gaseous VOCl, name: chlorooxovanadium by binary-encounter-Bethe (BEB) theory on Hartree-Fock orbitals with an ωB97M-V threshold (remark: not checked against measurements; Hartree-Fock's electronic state may differ from DFT's) → 70 eV total electron ionisation (EI) cross-section 7.69 Å², 100 eV total electron ionisation (EI) cross-section 7.66 Å², 200 eV total electron ionisation (EI) cross-section 6.37 Å², 500 eV total electron ionisation (EI) cross-section 3.91 Å², 1000 eV total electron ionisation (EI) cross-section 2.41 Å²
gaseous MoF3, name: molybdenum trifluoride by binary-encounter-Bethe (BEB) theory on Hartree-Fock orbitals with an ωB97M-V threshold (remark: not checked against measurements; Hartree-Fock's electronic state may differ from DFT's) → 70 eV total electron ionisation (EI) cross-section 6.26 Å², 100 eV total electron ionisation (EI) cross-section 6.72 Å², 200 eV total electron ionisation (EI) cross-section 6.19 Å², 500 eV total electron ionisation (EI) cross-section 4.10 Å², 1000 eV total electron ionisation (EI) cross-section 2.61 Å²
gaseous PbBr3, name: lead tribromide by binary-encounter-Bethe (BEB) theory on Hartree-Fock orbitals with an ωB97M-V threshold (remark: not checked against measurements; too low, as an outer core shell is left out) → 70 eV total electron ionisation (EI) cross-section 15.2 Å², 100 eV total electron ionisation (EI) cross-section 14.1 Å², 200 eV total electron ionisation (EI) cross-section 10.4 Å², 500 eV total electron ionisation (EI) cross-section 5.78 Å², 1000 eV total electron ionisation (EI) cross-section 3.42 Å²
gaseous SnH3(NMe2), name: (dimethylamido)trihydridotin by binary-encounter-Bethe (BEB) theory on Hartree-Fock orbitals with an ωB97M-V threshold (remark: not checked against measurements) → 70 eV total electron ionisation (EI) cross-section 12.9 Å², 100 eV total electron ionisation (EI) cross-section 12.4 Å², 200 eV total electron ionisation (EI) cross-section 9.55 Å², 500 eV total electron ionisation (EI) cross-section 5.48 Å², 1000 eV total electron ionisation (EI) cross-section 3.29 Å²
gaseous GaCl(NEtMe), name: chloro(ethylmethylamido)gallium by binary-encounter-Bethe (BEB) theory on Hartree-Fock orbitals with an ωB97M-V threshold (remark: not checked against measurements) → 70 eV total electron ionisation (EI) cross-section 16.0 Å², 100 eV total electron ionisation (EI) cross-section 15.6 Å², 200 eV total electron ionisation (EI) cross-section 12.5 Å², 500 eV total electron ionisation (EI) cross-section 7.52 Å², 1000 eV total electron ionisation (EI) cross-section 4.64 Å²
gaseous CoS, name: cobalt monosulfide by binary-encounter-Bethe (BEB) theory on Hartree-Fock orbitals with an ωB97M-V threshold (remark: not checked against measurements; Hartree-Fock's electronic state may differ from DFT's) → 70 eV total electron ionisation (EI) cross-section 6.74 Å², 100 eV total electron ionisation (EI) cross-section 6.42 Å², 200 eV total electron ionisation (EI) cross-section 5.12 Å², 500 eV total electron ionisation (EI) cross-section 3.14 Å², 1000 eV total electron ionisation (EI) cross-section 1.96 Å²
gaseous Cr(CO)6, name: hexacarbonylchromium by binary-encounter-Bethe (BEB) theory on Hartree-Fock orbitals with an ωB97M-V threshold (remark: not checked against measurements; its ionization threshold is unsure; Hartree-Fock's electronic state may differ from DFT's) → 70 eV total electron ionisation (EI) cross-section 17.9 Å², 100 eV total electron ionisation (EI) cross-section 18.6 Å², 200 eV total electron ionisation (EI) cross-section 16.4 Å², 500 eV total electron ionisation (EI) cross-section 10.5 Å², 1000 eV total electron ionisation (EI) cross-section 6.57 Å²
gaseous CrS2, name: chromium disulfide by binary-encounter-Bethe (BEB) theory on Hartree-Fock orbitals with an ωB97M-V threshold (remark: not checked against measurements; its ionization threshold is unsure; Hartree-Fock's electronic state may differ from DFT's; spin-contaminated) → 70 eV total electron ionisation (EI) cross-section 10.7 Å², 100 eV total electron ionisation (EI) cross-section 10.2 Å², 200 eV total electron ionisation (EI) cross-section 7.92 Å², 500 eV total electron ionisation (EI) cross-section 4.64 Å², 1000 eV total electron ionisation (EI) cross-section 2.82 Å²